lanthanum rhodium silicide (LaRh$_3$Si$_2$) [P6/mmm, No. 191] was studied in hybrid DFT (HSE06) (remark: not checked against measurements; the lattice has imaginary phonons at 295 K in one or more functionals), where its areal ballistic conductance for transport normal to the (0001) plane equals 0.636 ×10¹⁵ S/m², its areal ballistic conductance for transport normal to the (10-10) plane equals 0.220 ×10¹⁵ S/m², its areal ballistic conductance for transport normal to the (11-20) plane equals 0.220 ×10¹⁵ S/m², its areal ballistic conductance for transport normal to the (10-11) plane equals 0.536 ×10¹⁵ S/m² and its mean ballistic G/A, averaged over all planes equals 0.395 ×10¹⁵ S/m². Within r2SCAN+SOC, TaPt$_3$ intermetallic [Pmmn, No. 59] (relaxed using the r2SCAN functional, a the shortest axis and b the longest) is found to have an areal ballistic conductance for transport normal to the (001) plane of 0.240 ×10¹⁵ S/m², an areal ballistic conductance for transport normal to the (100) plane of 0.447 ×10¹⁵ S/m², an areal ballistic conductance for transport normal to the (010) plane of 0.479 ×10¹⁵ S/m², an areal ballistic conductance for transport normal to the (110) plane of 0.451 ×10¹⁵ S/m², an areal ballistic conductance for transport normal to the (101) plane of 0.399 ×10¹⁵ S/m² and an areal ballistic conductance for transport normal to the (011) plane of 0.378 ×10¹⁵ S/m². tantalum ruthenium phosphide (TaRuP) [Pnma, No. 62] (structure optimized with r2SCAN, axes chosen so that c > a > b) was studied in r2SCAN+SOC, where its areal ballistic conductance for transport normal to the (001) plane equals 0.126 ×10¹⁵ S/m², its areal ballistic conductance for transport normal to the (100) plane equals 0.190 ×10¹⁵ S/m², its areal ballistic conductance for transport normal to the (010) plane equals 0.198 ×10¹⁵ S/m², its areal ballistic conductance for transport normal to the (110) plane equals 0.200 ×10¹⁵ S/m², its areal ballistic conductance for transport normal to the (101) plane equals 0.172 ×10¹⁵ S/m² and its areal ballistic conductance for transport normal to the (011) plane equals 0.189 ×10¹⁵ S/m². ZrPtAl [P-62c] (r2SCAN structure) was studied in r2SCAN+SOC, where its areal ballistic conductance for transport normal to the (0001) plane equals 0.310 ×10¹⁵ S/m², its areal ballistic conductance for transport normal to the (10-10) plane equals 0.148 ×10¹⁵ S/m², its areal ballistic conductance for transport normal to the (11-20) plane equals 0.149 ×10¹⁵ S/m² and its areal ballistic conductance for transport normal to the (10-11) plane equals 0.232 ×10¹⁵ S/m².